First-principles data

Ga<sub>6</sub>Te<sub>3</sub>SeS<sub>2</sub>, two-dimensional crystal | r2SCAN (remark: doubtful) | IP 5.6 eV
B1 CdO(001) surface, thickness t = 9.4 Å | optB86b-vdW | E<sub>vac</sub> − E<sub>F</sub> 5.1 eV